## LuPuO4 (P4/mmm)
r2SCAN+U results
Pu local moment: 2.95 μ_B
O local moment: -0.07 μ_B

## Nb6InBi (Pm-3)
DFT-r2SCAN results
Nb local moment: 0.06 μ_B

## Y$_{3}$Sc$_{2}$ (No. 15)
DFT-r2SCAN results
Sc local moment: 0.52 μ_B

## C$_{28}$H$_{32}$MnN$_{10}$O$_{8}$ (No. 2)
r2SCAN+rVV10 results
Mn local moment: 4.24 μ_B

## Tl₂CoMnCl₆ (P-1)
r2SCAN+U results
Co local moment: -2.65 μ_B
Mn local moment: 4.45 μ_B

## Rb$_{2}$EuF$_{4}$ (No. 139)
DFT-r2SCAN results
Eu local moment: 6.65 μ_B

## Ti$_{9}$In$_{3}$C$_{2}$ (No. 164)
DFT-r2SCAN results
C local moment: -0.06 μ_B

## CuFeCm$_{2}$O$_{6}$ (No. 14)
r2SCAN+U results
Cu local moment: -0.87 μ_B
Fe local moment: 3.79 μ_B

## TlYPuCl6 (P-31c)
r2SCAN+U results
Y local moment: 0.03 μ_B
Pu local moment: 5.45 μ_B

## Sc2CrAgC (P4/mmm)
DFT-r2SCAN results
Sc local moment: -0.04 μ_B
Cr local moment: 2.21 μ_B
C local moment: -0.17 μ_B

## LaVS3 (Pnma)
DFT-r2SCAN results
V local moment: 1.68 μ_B

## LaNi$_{4}$Cu (No. 187)
DFT-r2SCAN results
La local moment: -0.06 μ_B

## CrNi$_{9}$In$_{2}$ (No. 123)
DFT-r2SCAN results
Cr local moment: 2.30 μ_B

## EuSi(PO$_{4}$)$_{2}$ (No. 12)
DFT-r2SCAN results
Eu local moment: 6.83 μ_B

## CrMnPt$_{14}$ (No. 123)
DFT-r2SCAN results
Cr local moment: -3.05 μ_B
Mn local moment: 4.04 μ_B

## AgMnIn$_{2}$Se$_{4}$ (No. 42)
r2SCAN+rVV10 results
Mn local moment: 4.26 μ_B